Simulation summary

When GaB2P2Sb [P3m1] is calculated with vdW-DF3-opt1 (remark: doubtful: the gap is so narrow that the bands may be inverted), the hole effective mass (harmonic mean over directions) is 0.232 m_e. We ran PET-OMat-S (machine-learned potential) on Ru3ZnSi2 [P4/mmm] (at 12 GPa) and found that its atomic volume is 12.4 Å3/atom. We ran DFT-PBEsol on Zn2LuSbO6 [R3] and found that its E_form is -2.05 eV/atom. When AlLuCl6 [C2] is calculated with DFT-PBEsol (remark: doubtful), the conduction-band effective mass is 1.30 m_e. We ran hybrid DFT (HSE06) on CuCd2AlTe4 [I-42m] and found that its theoretical band gap E_g is 1.83 eV. When β-molybdenum disilicide is calculated with GLLB-SC, the theoretical direct band gap is 0.719 eV. When ScAsSeTe2 [R-3m] is calculated with DFT (LDA) (remark: doubtful: it includes the strain energy of another functional's geometry), the E_form is -0.74 eV/atom. We ran AM05 on CaRhFeGe2 [I-4m2] (remark: doubtful: it includes the strain energy of another functional's geometry) and found that its E_form is -0.52 eV/atom. When AgNa2F3 [P-3m1] is calculated with PET-MAD-S 1.6+D3(BJ) (machine-learned potential), the bulk modulus B is 60 GPa. We ran LAK on Ir7Ge2Si2 [P3m1] (remark: doubtful: it includes the strain energy of another functional's geometry) and found that its E_form is -0.15 eV/atom. When potassium cyanide [Cc] (at p = 2 GPa) is calculated with HSE06+BSE, the E_b (lowest direct exciton) is 2.520 eV, the first bright exciton energy E_X is 4.128 eV, the R(589 nm) is 5.505 % and the optical constant n at 589 nm is 1.613. When KCN (cubic, Fm-3m) at ambient pressure is measured, the refractive index is 1.41 (at 589 nm). We ran DFT-PBEsol on Zn2SiO4-V [Imma] (-1.2% biaxial strain in the (100) plane) and found that its theoretical direct band gap is 2.451 eV. When unstrained Zn2SiO4 (willemite, R-3) is measured, the band gap is 5.4 eV.